First-principles data

Crystal; Symmetry; System; Method; Remark; Result
In-Ga-Zn oxide (amorphous, 2:1:3 metal atomic ratio); -; "O atom (bonded to 2 In and 2 Zn; 3.35 Å from the defect) at interstitial H (charge -1; as H on metal; nearest metals Ga at 1.6 Å, Ga at 2.0 Å, Zn at 2.6 Å, Zn at 3.1 Å and In at 3.3 Å)"; HSE06 on r²SCAN geometries; "such values missed their lab check; a learned potential made the glass; usually not the lowest form at this charge"; quadrupole coupling C_Q of ¹⁷O -3.61 MHz
m-ZrO2; -; indium-for-zirconium substitution, M_tot = 2 μ_B at q = +1, M_tot = 1 μ_B at q = 0; DD-r²SCAN; the same atoms are lower as another defect; "mass-weighted displacement ΔQ between the charge states (+1/0) 2.71 amu^½ Å; largest displacement of an atom between the charge states (+1/0) 0.18 Å"
clean Ru(0001) surface; -; "reaction [C2H3O2]* + Ru(tmm)(CO)3 → [C2H3O2]Ru(tmm)(CO)2* + CO (Ru(tmm)(CO)3 = tricarbonyl(trimethylenemethane)ruthenium) at a full inhibitor layer of acetic acid (bound by AcOH → C2H3O2* + ½ H2; 7.6 per nm²), less one molecule per cell,, simulation cell cross-section 1.57 nm²"; rev-vdW-DF2//r²SCAN+rVV10; "not checked against measurements; an unconfirmed saddle"; "transition-state energy (relative to the separated reactants) 2.05 eV; activation barrier (from the adsorbed state) 2.36 eV"
gaseous Rh(CO)4; -; name: tetracarbonylrhodium; binary-encounter-Bethe (BEB) theory on Hartree-Fock orbitals with an ωB97M-V threshold; "not checked against measurements; Hartree-Fock's electronic state may differ from DFT's"; "total electron-impact ionization cross section at 8 eV 0.0680 Å²; total electron-impact ionization cross section at 10 eV 0.283 Å²; total electron-impact ionization cross section at 12 eV 0.685 Å²; total electron-impact ionization cross section at 15 eV 1.63 Å²; total electron-impact ionization cross section at 20 eV 3.56 Å²; total electron-impact ionization cross section at 30 eV 8.15 Å²"
a-InGaZnO4 (low density, 5.53 g/cc); -; "O atom (bonded to 2 In and 1 Zn; 3.05 Å from the defect) at an O vacancy holding two H (charge +2; as one H on metal and a hydroxyl; the missing O was bonded to 3 In and 1 Ga; nearest metals Ga at 1.9 Å, In at 2.3 Å, In at 2.4 Å, In at 2.6 Å and In at 3.5 Å)"; r2SCAN; "not checked against measurements; a learned potential made the glass; includes a lasting rearrangement of the glass; without the cell's charged background, about 0.2 eV higher per unit of positive charge; with the core hole its sign may differ"; "initial-state O 1s binding-energy shift (relative to its element's mean in the defect-free film) -0.16 eV; initial-state O 1s binding-energy shift (relative to the same atom without the defect) 0.10 eV"
reaction Ti(N(CH3)2)3(Cp)* → Ti(N(CH3)2)3* + (Cp)* on Si-terminated C54-TiSi2(111); -; -; r²SCAN+rVV10//rev-vdW-DF2; "the same calculation in rev-vdW-DF2 missed its lab check; a much lower path may exist; DFT didn't follow the whole path"; "activation barrier from the adsorbed reactant 1.27 eV; energy of the transition state relative to the gas-phase reactant -0.09 eV"
SiH3OH* → SiH3* + OH* on Si-terminated Mo3Si(110); -; -; rev-vdW-DF2; this method missed its lab check; "activation barrier from the adsorbed reactant 0.32 eV; energy of the transition state relative to the gas-phase reactant -1.25 eV"
gaseous Ru(C2H4)(CO)4⁺; -; doublet, cation of: tetracarbonyl(ethylene)ruthenium; ωB97X-D3(BJ); -; "lowest Hirshfeld spin population on one carbonyl ligand 0.06; highest Hirshfeld spin population on one carbonyl ligand 0.09"
dissociative electron capture by gaseous BFCl to give BCl⁻ and atomic fluorine; -; -; ωB97M-V//ωB97X-D3(BJ); not checked against measurements; thermochemical threshold energy at 0 K 5.43 eV
polar o-phase of Hf0.5Zr0.5O2 (Pca2_1) with Si substituting 3.12% of the cations and 1.56% of the O sites left vacant without charge compensation; -; all stresses relaxed to zero, one SQS model Zr16Hf15SiO63, homogeneous (not domain-wall) switching with polar and spacer layers swapped; r²SCAN+rVV10; -; "mean travel of the anions relative to the cations 0.544 Å; effective charge of an anion over its travel -1.98 e"
β-Si3N4; P6_3/m, #176; germanium-for-nitrogen substitution, charge +2, spin 1/2, on the N site with 3 Si at a mean 1.73 Å, about C1 symmetry, nucleus: N with 3 Si at 1.68 to 1.75 Å, 3.24 Å from the atom with the most spin; PBEsol on HSE06 geometries; this charge is never the stable one; "isotropic ¹⁴N hyperfine coupling a 4.56 MHz; axial ¹⁴N hyperfine coupling b (A∥ = a + 2b) 2.28 MHz; quadrupole coupling eQVzz/h of ¹⁴N -1.85 MHz; net spin on the atom (in its Voronoi cell) 0.043 electrons"
gas-phase reaction InEt3 → InEt2 + Et; -; -; ωB97M(2)//PBE0-D3(BJ); not checked against measurements; bond dissociation enthalpy at 298 K 244.6 kJ/mol